clean (111) facet of Cu, tricarbonyl(1,3-cyclohexadiene)ruthenium adsorbed on a full inhibitor layer of 3-hexyne (bound by hexyne → C6H9* + ½ H2; 2.7 per nm²), surface cell area 1.48 nm² by r2SCAN+rVV10 (remark: not checked against measurements) => molecular adsorption energy (negative if bound) -0.53 eV
amorphous Si₃N₄ with surface densities of 4.3 NH₂ and 4.3 NH per nm², tetrakis(dimethylamido)hafnium adsorbed on a full inhibitor layer of (3-aminopropyl)triethoxysilane (bound by APTES → SiC9H22NO3* + H*; 1.7 per nm²), surface cell area 1.16 nm² by HSE06-D3(BJ)//r2SCAN+rVV10 (remark: not checked against measurements; one patch of a glass that a learned potential made; the reference layer relaxed to a lower form; the slab has a lower form) => molecular adsorption energy (negative if bound) -0.85 eV
bare cubic TaN(100), distorted, HfCl4 adsorbed on a full inhibitor layer of butylphosphonic acid (bound by BuPO3H2 → PC4H10O3* + ½ H2; 5.2 per nm²), 1.54 nm² cell by r2SCAN+rVV10 (remark: not checked against measurements; includes a change in the slab's buckling; the ideal slab's distortion is peculiar to this cell) => molecular adsorption energy (negative if bound) -0.53 eV
clean (0001) facet of Ru, bis(ethylcyclopentadienyl)ruthenium adsorbed on a full inhibitor layer of pinacolborane (bound by HBpin → BC6H12O2* + ½ H2; 2.5 per nm²), surface cell area 1.57 nm² by r2SCAN+rVV10 (remark: not checked against measurements) => molecular adsorption energy (negative if bound) -0.65 eV
amorphous SiO₂ film surface with an areal OH density of 4.1/nm², H2O adsorbed on a full inhibitor layer of trimethoxy(phenyl)silane (bound by SiPh(OMe)3 + H* → SiC8H11O2* + CH4O; 2.1 per nm²), surface cell area 1.45 nm² by HSE06-D3(BJ)//r2SCAN+rVV10 (remark: r2SCAN+rVV10 missed its lab check on layers' densities and losses; one patch of a glass that a learned potential made; the slab has a lower form) => molecular adsorption energy (negative if bound) -0.64 eV
pristine NiSi(010) in the Pnma setting, where b is the smallest lattice parameter, (cyclopentadienyl)tris(dimethylamido)hafnium adsorbed, surface cell area 1.13 nm² by r2SCAN+rVV10 (remark: not checked against measurements; the slab has a lower form) => molecular adsorption energy (negative if bound) -2.32 eV
OH-terminated wurtzite ZnO(0001) with a bridging hydroxyl density of 5.6 nm⁻², HfCl4 adsorbed on a full inhibitor layer of (dimethylamino)trimethylsilane (bound by SiMe3(NMe2) + H* → SiC3H9* + C2H7N; 2.8 per nm²), less one molecule per cell,, surface cell area 1.44 nm² by r2SCAN+rVV10 (remark: not checked against measurements; includes a rearrangement of the surface; the polar slab has an unscreened field) => molecular adsorption energy (negative if bound) -3.58 eV
wurtzite CoO(0001) with 5.7 bridging OH per nm² (a model of cobalt's native oxide), carrying the product of O-H* + RuCpEt(CO)2 → O-RuEt(CO)2* + CpH, H2 adsorbed, surface cell area 1.40 nm² by optB88-vdW//r2SCAN+rVV10 (remark: not checked against measurements; this method nearly closes the oxide's gap) => molecular adsorption energy (negative if bound) -0.09 eV